| formula | system | functional | Co–N distance in the transition state, breaking bond [angstrom] | modulus of the imaginary harmonic frequency of the transition structure on a rigid slab [cm⁻¹] | Bader charge on the adsorbate in the transition state (net) [e] | ZPE correction to the forward barrier [eV] |
|---|---|---|---|---|---|---|
| the reaction Co(tmeda)Cl2* → CoCl2* + tmeda* on Si-terminated CoSi2(111) | tmeda: tetramethylethylenediamine | rev-vdW-DF2 | 3.26 | 39 | -0.74 | -0.04 |